Calculated properties

hydroxylated m-ZrO2(001) slab with 7.5 bridge-bonded OH per nm² of surface, surface O atom (bonded to H and 2 Zr; accepting an H bond from O, donating an H bond to O; 0.2 Å below the adsorbate-free surface's top heavy atom) beside reacted acetylacetone (enol) (split into C5H7O2 (on Zr) and H (on O)), at a coverage of 0.93/nm² by PBEsol ΔSCF on r²SCAN+rVV10 geometries (remark: its lab check passed, but had no case like this; other products may be lower) -> O 1s BE (vs. E_vac of the adsorbate-free surface, one-point calibration to experiment) 536.07 eV, E_B(O 1s) − E_B(substrate O 1s) 0.94 eV
bare Pt(111) slab, O atom (bonded to C, and to Pt of the surface) of intact adsorbed HCOOH, at a coverage of 0.94/nm² by r²SCAN ΔSCF on r²SCAN+rVV10 geometries -> binding energy of the O 1s photoemission line (zero at the Fermi level, calibrated using one measured line) 531.94 eV
Cl:Si0.5Ge0.5(100)-(2×1) with both atoms of every dimer singly Cl-terminated, O atom (bonded to Si and Ge of the surface) of reacted RuO4 (split into O2Ru (on Ge and Si), O (on Ge and Si) and O (on Si)), at a coverage of 0.82/nm² by r²SCAN ΔSCF on r²SCAN+rVV10 geometries (remark: its lab check passed, but had no case like this; one random arrangement of the alloy; other products may be lower) -> O 1s BE (vs. E_vac of the adsorbate-free surface, one-point calibration to experiment) 536.58 eV
amorphous Al2O3 with 7.2 F per nm², O atom (bonded to C; one of 5 alike) of intact adsorbed W(CO)6, coverage 0.90 per nm² by r²SCAN ΔSCF on r²SCAN+rVV10 geometries (remark: its lab check passed, but had no case like this; one small patch, and a learned potential made the glass; the surface is metastable, as it has a lower form) -> O 1s BE (vs. E_vac of the adsorbate-free surface, one-point calibration to experiment) 540.09 eV, E_B(O 1s) − E_B(substrate O 1s) 2.37 eV, initial-state contribution to the O 1s core-level shift relative to the substrate peak 2.54 eV, final-state term of ΔE_B(O 1s) relative to the substrate peak -0.17 eV
adsorbate-free β-Ga2O3(010), surface O atom (bonded to 2 Ga, and to Ge of the adsorbate; level with the adsorbate-free surface's top heavy atom) beside reacted GeH4 (split into GeH3 (on O) and H (on Ga)), at a coverage of 0.73/nm² by PBEsol ΔSCF on r²SCAN+rVV10 geometries (remark: its lab check passed, but had no case like this; the surface is metastable, as it has a lower form; other products may be lower) -> O 1s BE (vs. E_vac of the adsorbate-free surface, one-point calibration to experiment) 537.13 eV, E_B(O 1s) − E_B(substrate O 1s) 0.71 eV
hydroxylated rutile SnO2(110) with terminal OH groups at 4.7 per nm² and bridging OH groups at 4.7 per nm², surface O atom (bonded to H and Sn, and to In of the adsorbate; donating an H bond to O; 0.1 Å above the adsorbate-free surface's top heavy atom) beside the adsorbed product of the step O-H* + InMe3 → O-InMe2* + CH4, at a coverage of 0.78/nm² by PBEsol ΔSCF on r²SCAN+rVV10 geometries (remark: its lab check passed, but had no case like this; the product may have lower forms) -> O 1s BE (vs. E_vac of the adsorbate-free surface, one-point calibration to experiment) 536.98 eV, E_B(O 1s) − E_B(substrate O 1s) 1.04 eV
bare Pd(111) slab, O atom (bonded to C, and to Pd of the surface) of intact adsorbed acetic acid, at a coverage of 0.95/nm² by PBEsol ΔSCF on r²SCAN+rVV10 geometries -> binding energy of the O 1s photoemission line (zero at the Fermi level, calibrated using one measured line) 531.78 eV
α-cristobalite SiO2(101) with 4.9 single silanols per nm², O atom (in CHNiO2; bonded to C and Ni; one of 2 alike) of the adsorbed product of the step O-Ni(C5H5)* + HCOOH → O-Ni(O2CH)* + CpH (earlier: NiCp2 binds at O-H and loses Cp as CpH), coverage 0.61 per nm² by HSE06 ΔSCF on r²SCAN+rVV10 geometries (remark: its lab check passed, but had no case like this; the product may have lower forms) -> O 1s BE (vs. E_vac of the adsorbate-free surface, one-point calibration to experiment) 538.10 eV, E_B(O 1s) − E_B(substrate O 1s) 0.14 eV
amorphous Al2O3 sandwiched between TaN(001) electrodes with 4.8 additional O atoms/nm², O atom (bonded to 3 Al at 1.75 to 1.80 Å; 2.6 Å from the defect's centre; 4.3 Å into the amorphous Al2O3 from the electrode's outer plane) at interstitial F (2.0 Å into the amorphous Al2O3 from the electrode's outer plane) in a stack by LAK ΔSCF on r²SCAN geometries (remark: atoms' shifts narrowly missed their lab check; one small model of the interface; the stack has a lower, rebuilt form; the oxide's binding energies are probably too high) -> O 1s CEBE (zero at E_F, scale calibrated to one measured line) 532.80 eV
β-Si3N4(0001) termination carrying 6.0 NH2 + 6.0 NH per nm², O atom (in C4FeO4; bonded to C; one of 4 alike) of the adsorbed product of the step Fe(CO)5 → Fe(CO)4* + CO, at a coverage of 0.67/nm² by r²SCAN ΔSCF on r²SCAN+rVV10 geometries (remark: its lab check passed, but had no case like this; the product may have lower forms; less sure, as electrons probably drifted into a level that the hole pulls down) -> O 1s BE (vs. E_vac of the adsorbate-free surface, one-point calibration to experiment) 537.09 eV
bare Ni(111) slab, O atom (in C5MoO5; bonded to C; one of 2 alike) of reacted Mo(CO)6 (split into C5MoO5 (on Ni) and CO (on Ni)), at a coverage of 1.20/nm² by RPBE ΔSCF on r²SCAN+rVV10 geometries (remark: its lab check passed, but had no case like this; other products may be lower; a charge-transfer final state, so the main line may lie higher) -> binding energy of the O 1s photoemission line (zero at the Fermi level, calibrated using one measured line) 532.14 eV
hydroxylated anatase TiO2(001) at a terminal OH coverage of 4.7 nm⁻², surface O atom (bonded to H and Ti, and to Mo of the adsorbate; donating an H bond to O; 0.1 Å above the adsorbate-free surface's top heavy atom) beside intact adsorbed MoOCl4, at a coverage of 0.78/nm² by HSE06 ΔSCF on r²SCAN+rVV10 geometries (remark: its lab check passed, but had no case like this; the real surface's full reconstruction is left out) -> O 1s BE (vs. E_vac of the adsorbate-free surface, one-point calibration to experiment) 536.60 eV, E_B(O 1s) − E_B(substrate O 1s) 0.84 eV
hydroxylated monoclinic HfO2(001), with 7.6 bridging OH per nm², O atom (in C5HF6O2; bonded to C; accepting 2 H bonds from O) of reacted hexafluoroacetylacetone (enol) (split into C5HF6O2 (on Hf) and H (on O)), coverage 0.95 per nm² by PBEsol ΔSCF on r²SCAN+rVV10 geometries (remark: its lab check passed, but had no case like this; other products may be lower) -> O 1s BE (vs. E_vac of the adsorbate-free surface, one-point calibration to experiment) 536.93 eV, E_B(O 1s) − E_B(substrate O 1s) 1.52 eV
bare Mo(110) slab, O atom (in C11H10Co2O5; bonded to C, and to Mo of the surface; one of 2 alike) of the adsorbed product of the step CCTBA → CO* + C11H10Co2O5* (CCTBA dissociates at its Co-C bond), at a coverage of 0.89/nm² by RPBE ΔSCF on r²SCAN+rVV10 geometries (remark: its lab check passed, but had no case like this; the product may have lower forms) -> binding energy of the O 1s photoemission line (zero at the Fermi level, calibrated using one measured line) 530.91 eV
bromine-passivated Si(100)-2×1 surface with a single Br on every dimer atom, O atom (in Cl2MoO2; bonded to Mo) of reacted MoO2Cl2 (turned into BrCl2MoO2 (with Br from the slab, on Si)), at a coverage of 0.85/nm² by HSE06 ΔSCF on r²SCAN+rVV10 geometries (remark: its lab check passed, but had no case like this; other products may be lower; less sure, as electrons probably drifted into a level that the hole pulls down) -> O 1s BE (vs. E_vac of the adsorbate-free surface, one-point calibration to experiment) 536.74 eV
bare Cu2O(111) surface, O atom (in C11H19O2; bonded to C, and to Cu of the surface; one of 2 alike) of reacted 2,2,6,6-tetramethyl-3,5-heptanedione (enol) (split into C11H19O2 (on Cu) and H (on O)), at a coverage of 0.81/nm² by PBEsol ΔSCF on r²SCAN+rVV10 geometries (remark: its lab check passed, but had no case like this; another termination may be more stable; the surface is metastable, as it has a lower form; includes a rearrangement of the slab; other products may be lower; less sure, as electrons probably drifted into a level that the hole pulls down) -> O 1s BE (vs. E_vac of the adsorbate-free surface, one-point calibration to experiment) 536.92 eV, E_B(O 1s) − E_B(substrate O 1s) 0.91 eV